bare TiN(100) surface, reaction MoO2(acac)2 → MoO2(acac)* + acac* (MoO2(acac)2 = bis(acetylacetonato)dioxomolybdenum), 1.78 nm² periodic slab model by rev-vdW-DF2//r2SCAN+rVV10 (remark: r2SCAN+rVV10 missed its lab check on barriers; a higher saddle may lie on the way; the saddle may be that of another motion) -> apparent barrier (transition state vs. separated reactants) -3.72 eV
hydroxylated rutile SnO₂(110) surface, terminal OH density 4.7 nm⁻² and bridging OH density 4.7 nm⁻², reaction O-H* + Ru(EtCp)2 → O-Ru(EtCp)* + EtCpH (Ru(EtCp)2 = bis(ethylcyclopentadienyl)ruthenium), 1.29 nm² periodic slab model by HSE06-D3(BJ)//r2SCAN+rVV10 (remark: r2SCAN+rVV10 missed its lab check on barriers; sensitive to the slab's thickness) -> apparent barrier (transition state vs. separated reactants) 1.58 eV